ZrS2(0001) covered by ZrGe2(010) by r2SCAN+rVV10 => shortest distance across 2.56 Å, interface dipole -1.69 eV
HfB12(100) covered by Li(100) by r2SCAN+rVV10 => work of separation 3.11 J/m², shortest distance across 1.97 Å, contact potential -1.69 eV